- cubic Co2MnSn (Fm-3m), +3% uniaxial strain along [110]: r2SCAN average DOS within approximately ±0.2 eV of the Fermi level 0.476 states/eV per atom, mean Fermi speed 4.560 10⁵ m/s, degree of spin polarisation around EF 7.97 %, highest spin magnetic moment among all atomic sites 3.491 Bohr magnetons, local orbital moment on the most magnetic species 0.020 Bohr magnetons, strain energy Es 8.557 meV/atom [lab value: unstrained Co2MnSn (L2_1, Fm-3m): ordered moment 4 μB (for Mn)]
- tetragonal CoIrSc4 (P4/mmm): PBEsol (remark: doubtful) average DOS within approximately ±0.2 eV of the Fermi level 0.857 states/eV per atom
- Ca2Ni3As (R-3m): MS2 average DOS within approximately ±0.2 eV of the Fermi level 0.549 states/eV per atom
- hexagonal GaN2Ni4Zn (P-6m2): vdW-DF-cx average DOS within approximately ±0.2 eV of the Fermi level 0.756 states/eV per atom
- Mn2Fe5Pd3 (P2/m): PBEsol (remark: doubtful) average DOS within approximately ±0.2 eV of the Fermi level 0.919 states/eV per atom, degree of spin polarisation around EF -2.44 %, highest spin magnetic moment among all atomic sites 2.852 Bohr magnetons
- Nb2PdSe6, nanosheet: PBEsol average DOS within approximately ±0.2 eV of the Fermi level 0.215 states/eV per atom
- cubic Ca6In2O (Fm-3m), +2% biaxial strain in the (110) plane: r2SCAN+D3(BJ)-ATM average DOS within approximately ±0.2 eV of the Fermi level 0.988 states/eV per atom, strain energy Es 5.342 meV/atom, mean in-plane stress (negative in compression) 1.585 GPa
- Al3Co4Ag (P3m1): PBEsol average DOS within approximately ±0.2 eV of the Fermi level 0.874 states/eV per atom, degree of spin polarisation around EF -53.72 %, highest spin magnetic moment among all atomic sites 1.761 Bohr magnetons
- cubic Ni3Sn (Fm-3m), at 4 GPa: PBEsol average DOS within approximately ±0.2 eV of the Fermi level 0.670 states/eV per atom, mean Fermi speed 4.825 10⁵ m/s
- Pt5LiAg2 (I4/mmm): PBEsol average DOS within approximately ±0.2 eV of the Fermi level 0.630 states/eV per atom
- orthorhombic Co2Mn3Ni2Pt (Fmmm): LDA (remark: doubtful: the run may have ended in a false, metastable or unconverged electronic or spin state) average DOS within approximately ±0.2 eV of the Fermi level 1.453 states/eV per atom, degree of spin polarisation around EF 42.02 %, highest spin magnetic moment among all atomic sites 2.249 Bohr magnetons
- tetragonal NbRh (P4/mmm): HSE06 average DOS within approximately ±0.2 eV of the Fermi level 0.586 states/eV per atom, mean Fermi speed 8.440 10⁵ m/s
- hexagonal AuCNb2 (P6_3/mmc): MS2 average DOS within approximately ±0.2 eV of the Fermi level 0.534 states/eV per atom
- cubic CoGeNi2 (F-43m): r2SCAN average DOS within approximately ±0.2 eV of the Fermi level 1.048 states/eV per atom, mean Fermi speed 2.070 10⁵ m/s
- CrCu3 (Pmmn): PBEsol (remark: not the ground state) average DOS within approximately ±0.2 eV of the Fermi level 0.728 states/eV per atom, degree of spin polarisation around EF 30.58 %, highest spin magnetic moment among all atomic sites 3.004 Bohr magnetons
- SrAuGe2 (Cmcm): r2SCAN average DOS within approximately ±0.2 eV of the Fermi level 0.367 states/eV per atom